{"compound": "LaZrNO2", "space_group": "I212121", "method": "rev-vdW-DF2", "hole effective mass (harmonic mean over directions) [m₀]": 1.217}
{"compound": "halite (common salt)", "system": "under biaxial strain of +0.75% in the (110) plane", "method": "PBEsol", "hole effective mass (harmonic mean over directions) [m₀]": 1.340, "total energy per atom referenced to zero strain [meV atom⁻¹]": 0.371, "average in-plane stress (σxx + σyy)/2 (tensile > 0) [GPa]": 0.363}
{"compound": "CdH₁₂TeO₉", "space_group": "R3", "system": "at 3 GPa", "method": "PBEsol", "remark": "doubtful", "hole effective mass (harmonic mean over directions) [m₀]": 4.874}
{"compound": "HfPtS4", "space_group": "P1", "system": "at 1.5 GPa", "method": "TASK", "remark": "doubtful", "hole effective mass (harmonic mean over directions) [m₀]": 1.015}
{"compound": "PbGeSi₄N₈", "space_group": "I4̄", "method": "r2SCAN", "hole effective mass (harmonic mean over directions) [m₀]": 1.471}
{"compound": "NaCdI₃", "space_group": "R3̄", "system": "under biaxial strain of -2% in the (0001) plane", "method": "GLLB-SC", "hole effective mass (harmonic mean over directions) [m₀]": 0.973}
{"compound": "tetragonal CsAuBr₃ perovskite", "space_group": "I4/mmm", "system": "under biaxial strain of -2.4% in the (001) plane", "method": "r2SCAN", "hole effective mass (harmonic mean over directions) [m₀]": 0.143, "total energy per atom referenced to zero strain [meV atom⁻¹]": 6.322, "average in-plane stress (σxx + σyy)/2 (tensile > 0) [GPa]": -1.249}
{"compound": "Cs₂CuBrCl₆", "space_group": "I4/mmm", "system": "[001], [100] shear strain component = +3%", "method": "PBEsol", "hole effective mass (harmonic mean over directions) [m₀]": 0.661, "total energy per atom referenced to zero strain [meV atom⁻¹]": 0.387, "shear component of the stress tensor [GPa]": 0.142}
{"compound": "C₂H₄N₂S₂", "space_group": "P2₁/c", "system": "at 1 GPa", "method": "HSE06+D3(BJ)", "remark": "doubtful", "hole effective mass (harmonic mean over directions) [m₀]": 2.033}
{"compound": "C12H14N2O2Te4", "space_group": "P21/c", "method": "r2SCAN+D3(BJ)", "remark": "doubtful", "hole effective mass (harmonic mean over directions) [m₀]": 4.333}
{"compound": "InGaO3", "space_group": "P61", "method": "r2SCAN", "remark": "doubtful", "hole effective mass (harmonic mean over directions) [m₀]": 6.389}
{"compound": "n-decane (C₁₀H₂₂)", "system": "at 2 GPa", "method": "HSE06+D3", "remark": "doubtful", "hole effective mass (harmonic mean over directions) [m₀]": 1.974}